We ran PBE+D4 on silver subfluoride (Ag2F) (P-3m1) and found that its electronic DOS in a window of about ±0.4 eV centered on the Fermi energy is 0.125 states/eV per atom.

We ran rSCAN on the neutral V_Co defect (8-fold site) in tetragonal Co3Fe2 (I4/mmm) (Fe-rich environment, 25 atoms per supercell) (remark: doubtful: it includes the strain energy of another functional's geometry) and found that its formation energy E_f is 1.85 eV.

We ran RPBE on the neutral V_O defect (site 4 of 4) in monoclinic NbTaY2O8 (C2) (24-atom cell, μi = μi(pure element)) (remark: doubtful: it includes the strain energy of another functional's geometry) and found that its formation energy E_f is 5.77 eV.

When the Sc_Ta defect in hexagonal WTaSe4 (P-6m2) (1 out of 4) is calculated with optB88-vdW, the substitution energy E_sub is -0.97 eV.